| compound | symmetry | functional | result |
|---|---|---|---|
| PrPdSn | P6̄2m, #189 | r2SCAN meta-GGA | NN Pd–Sn separation 2.82 Å; NN Pr–Pd separation 3.11 Å |
| Zr₃MnRu₂ | P4/mmm, #123 | r2SCAN meta-GGA | NN Zr–Ru separation 2.82 Å; NN Zr–Mn separation 2.86 Å |
| Tl2BaWF8 | P-1 | r2SCAN+U | NN W–F separation 1.94 Å; NN Tl–F separation 2.57 Å; NN Ba–F separation 2.63 Å |
| InWO₄ | Cmmm, #65 | r2SCAN+U | NN W–O separation 1.90 Å; NN In–O separation 2.15 Å |
| La₂GaSb | Cmcm, #63 | r2SCAN+rVV10 | Ga–Ga nearest-neighbor distance 2.77 Å; NN La–Sb separation 3.19 Å |
| Mg₂Rh₅SiB₂ | P4/mbm, #127 | r2SCAN meta-GGA | NN Rh–B separation 2.16 Å; NN Rh–Si separation 2.51 Å; NN Mg–B separation 2.61 Å |
| TiZn2In | P4/mmm | r2SCAN meta-GGA | NN Ti–Zn separation 2.85 Å; NN Zn–In separation 2.85 Å |
| Ca₃La₅ | P4/mmm, #123 | r2SCAN meta-GGA | La–La nearest-neighbor distance 3.72 Å; Ca–Ca nearest-neighbor distance 3.80 Å |
| Y₃Sb₂Se | P3̄m1, #164 | r2SCAN+rVV10 | NN Y–Se separation 2.97 Å; NN Y–Sb separation 3.03 Å |
| SmOs₂Si₂ | I4/mmm, #139 | r2SCAN meta-GGA | NN Os–Si separation 2.39 Å; NN Sm–Os separation 3.21 Å |
| C₉H₆OS | Pc, #7 | r2SCAN+rVV10 | NN C–H separation 1.08 Å; NN C–O separation 1.23 Å; C–C nearest-neighbor distance 1.36 Å; NN C–S separation 1.74 Å |
| KV₂O₄(IO₃)₃ | Ima2, #46 | r2SCAN meta-GGA | NN V–O separation 1.61 Å; NN I–O separation 1.79 Å; NN K–O separation 2.75 Å |